{"formula": "tetragonal Ba₃PtO₄", "sg": "I4/mmm", "case": "(001) biaxial strain, ε_∥ = +1%, ε_⊥ = 0", "xc": "PET-OMat-S+D3(BJ) (machine-learned potential)", "softest optical mode frequency at q = 0 (negative if unstable) [cm^-1]": 45.05}
{"formula": "cubic TiMo₂", "sg": "Fd3̄m", "xc": "HSEsol", "D(E) averaged from about 0.4 eV below to about 0.4 eV above E_F [states/eV per atom]": 0.428, "highest Γ-point phonon frequency of the simulation cell [cm^-1]": 379.8}
{"formula": "Sn3Si5", "sg": "R3m", "case": "at 4 GPa", "xc": "r2SCAN+rVV10+SOC", "volume per atom [Å³/atom]": 24}
{"formula": "Cu", "sg": "Fm-3m", "case": "+3.6% shear strain between [001] and [110]", "xc": "EAM (force field)", "energy relative to the unstrained structure [meV atom⁻¹]": 4.198, "shear stress σ_s [GPa]": 3.111}
{"formula": "orthorhombic LiAl₂TaO₆", "sg": "Pnnm", "xc": "DFT (PBEsol)", "compression modulus [GPa]": 184}
{"formula": "In4Al2AsPSb4", "sg": "C2", "case": "at 1 GPa", "xc": "TASK", "computed bandgap [eV]": 1.0}
{"formula": "Ca3YAu4Li4", "sg": "Cm", "xc": "PET-MAD-S 1.6 (machine-learned potential)", "G_VRH [GPa]": 13.66, "polycrystalline Young's modulus (Hill) [GPa]": 36.62, "highest Γ-point phonon frequency of the simulation cell [cm^-1]": 382.3, "mixing energy relative to CaAuLi and YAuLi in the Imm2 structure [meV atom⁻¹]": -2.337, "ν_H": 0.340, "longitudinal acoustic velocity (polycrystalline average) [km s⁻¹]": 2.934}
{"formula": "chalcopyrite CuBSe2", "sg": "I-42d", "xc": "r2SCAN+D3(BJ)", "softest optical mode frequency at q = 0 (negative if unstable) [cm^-1]": 77.83, "average electronic part of the relative permittivity": 8.828, "n_∞ (orientational average)": 2.971}
{"formula": "orthorhombic Mg₃ZnO₄", "sg": "Pmmm", "case": "(001) biaxial strain, ε = +1.2%", "xc": "DFT (r2SCAN)", "energy relative to the unstrained structure [meV atom⁻¹]": 3.016, "mean in-plane stress σ_∥ (positive = tensile) [GPa]": 4.463}
{"formula": "cubic Zr₂RuPd", "sg": "Fm3̄m", "xc": "optB88-vdW", "volume per atom [Å³/atom]": 18}
{"formula": "hexagonal Mg₃ZnNi₂In₃", "sg": "P6̄2m", "xc": "DFT (PBEsol)", "computed bandgap [eV]": 0.0}
{"formula": "triclinic Ga₂Al₂S₂TeSe₃", "sg": "P1", "xc": "DFT (r2SCAN)", "volume per atom [Å³/atom]": 26}
{"formula": "rhombohedral Sc₃C", "sg": "R3̄c", "xc": "DFT (r2SCAN)", "D(E) averaged from about 0.2 eV below to about 0.2 eV above E_F [states/eV per atom]": 1.314}
{"formula": "NaZnSeH", "sg": "R-3m", "case": "+1.5% biaxial strain in the (11-20) plane", "xc": "rev-vdW-DF2", "energy relative to the unstrained structure [meV atom⁻¹]": 1.438, "mean in-plane stress σ_∥ (positive = tensile) [GPa]": 0.891}
{"formula": "Cs2AgBiBr6", "sg": "Fm-3m", "xc": "DFT (r2SCAN)", "ΔE_f [eV atom⁻¹]": -1.4}
{"formula": "hexagonal HfAuAl", "sg": "P6̄2m", "xc": "optPBE-vdW", "volume per atom [Å³/atom]": 19}